Compound	Symmetry	Case	Theory	E_CBM − E_VBM of the bands used (HSE06+SOC) [eV]
HfGeTe4	Cmc21	temperature: 600, bands: hse06, carriers: holes, doping: 19	r2SCAN's bands fitted to HSE06's (with spin-orbit coupling)	0.64
Ba₃GeMgN₄	Pnna, #52	-	r2SCAN's bands fitted to HSE06's (with spin-orbit coupling)	2.37
GeI₂Sb₂	R3̄m, #166	temperature: 300, bands: hse06, carriers: holes, doping: 19	r2SCAN's bands fitted to HSE06's (with spin-orbit coupling)	1.04
CoLiSSe	P3m1, #156	temperature: 300, bands: hse06, carriers: holes, doping: 19	r2SCAN's bands fitted to HSE06's (with spin-orbit coupling)	1.39
ordered Sn₀.₅Ge₀.₅P₂	Pnma, #62	temperature: 300, bands: hse06, carriers: holes, doping: 19	r2SCAN's bands fitted to HSE06's (with spin-orbit coupling)	1.65
2H-molybdenum sulfide selenide	P6₃mc, #186	temperature: 300, bands: hse06, carriers: holes, doping: 19	r2SCAN's bands fitted to HSE06's (with spin-orbit coupling)	1.29
AgLuSe₂	P2₁2₁2₁, #19	temperature: 300, bands: hse06, carriers: electrons, doping: 19	r2SCAN's bands fitted to HSE06's (with spin-orbit coupling)	2.01
CdN₂Sr₂	I4/mmm, #139	temperature: 300, bands: hse06, carriers: holes, doping: 19	r2SCAN's bands fitted to HSE06's (with spin-orbit coupling)	1.15
Hf3N4	Fd-3m	temperature: 300, bands: hse06, carriers: electrons, doping: 19	r2SCAN's bands fitted to HSE06's (with spin-orbit coupling)	1.94
AlBaGeH	P3m1, #156	temperature: 300, bands: hse06, carriers: holes, doping: 19	r2SCAN's bands fitted to HSE06's (with spin-orbit coupling)	1.14
Li4MgSeS2	R3m	temperature: 300, bands: hse06, carriers: holes, doping: 19	r2SCAN's bands fitted to HSE06's (with spin-orbit coupling)	4.05
Ga₂P₄Zn	P2₁, #4	temperature: 300, bands: hse06, carriers: holes, doping: 19	r2SCAN's bands fitted to HSE06's (with spin-orbit coupling)	2.06
mullite-type Al₄Bi₂O₉	-	temperature: 300, bands: hse06, carriers: holes, doping: 19	r2SCAN's bands fitted to HSE06's (with spin-orbit coupling)	3.90
LiNbCl6	R-3	temperature: 900, bands: hse06, carriers: holes, doping: 19	r2SCAN's bands fitted to HSE06's (with spin-orbit coupling)	3.09
CaLaReH6	F-43m	temperature: 300, bands: hse06, carriers: holes, doping: 19	r2SCAN's bands fitted to HSE06's (with spin-orbit coupling)	2.40
Ba₂Mg₂N₄Sn	Ibam, #72	temperature: 300, bands: hse06, carriers: electrons, doping: 19	r2SCAN's bands fitted to HSE06's (with spin-orbit coupling)	2.69
LaCuOS	P4/nmm	temperature: 300, bands: hse06, carriers: holes, doping: 19	r2SCAN's bands fitted to HSE06's (with spin-orbit coupling)	2.89
BCuSSe	Cc, #9	temperature: 300, bands: hse06, carriers: holes, doping: 19	r2SCAN's bands fitted to HSE06's (with spin-orbit coupling)	2.36
Ge2TeSe	R3m	temperature: 600, bands: hse06, carriers: holes, doping: 19	r2SCAN's bands fitted to HSE06's (with spin-orbit coupling)	0.62
NaS₂Sc	I4₁/amd, #141	temperature: 300, bands: hse06, carriers: holes, doping: 19	r2SCAN's bands fitted to HSE06's (with spin-orbit coupling)	2.47
Li2CdGeTe4	I-42m	-	r2SCAN's bands fitted to HSE06's (with spin-orbit coupling)	1.27
tetragonal lead titanate	P4mm, #99	temperature: 300, bands: hse06, carriers: holes, doping: 19	r2SCAN's bands fitted to HSE06's (with spin-orbit coupling)	3.04
palladium(II) chloride	C2/m, #12	temperature: 300, bands: hse06, carriers: holes, doping: 19	r2SCAN's bands fitted to HSE06's (with spin-orbit coupling)	2.21
Li₂Se₃Zn₂	R3̄m, #166	temperature: 300, bands: hse06, carriers: holes, doping: 19	r2SCAN's bands fitted to HSE06's (with spin-orbit coupling)	2.37
BeClI	Cmmm, #65	temperature: 300, bands: hse06, carriers: holes, doping: 19	r2SCAN's bands fitted to HSE06's (with spin-orbit coupling)	5.15
Cu₂O₂Sr	I4₁/amd, #141	temperature: 300, bands: hse06, carriers: holes, doping: 19	r2SCAN's bands fitted to HSE06's (with spin-orbit coupling)	3.13
ZrSe2S	P21/m	temperature: 300, bands: hse06, carriers: electrons, doping: 19	r2SCAN's bands fitted to HSE06's (with spin-orbit coupling)	1.09
KN₄NaNb₂	I4̄, #82	temperature: 300, bands: hse06, carriers: holes, doping: 19	r2SCAN's bands fitted to HSE06's (with spin-orbit coupling)	3.43
Cu₃LiO₂	R3̄m, #166	temperature: 300, bands: hse06, carriers: holes, doping: 19	r2SCAN's bands fitted to HSE06's (with spin-orbit coupling)	2.54
YMgCBr	P-3m1	temperature: 300, bands: hse06, carriers: electrons, doping: 19	r2SCAN's bands fitted to HSE06's (with spin-orbit coupling)	2.60
Ge2SbP3	Pnma	temperature: 300, bands: hse06, carriers: holes, doping: 19	r2SCAN's bands fitted to HSE06's (with spin-orbit coupling)	1.79
BeLi₆O₄	Cmcm, #63	temperature: 300, bands: hse06, carriers: holes, doping: 19	r2SCAN's bands fitted to HSE06's (with spin-orbit coupling)	7.06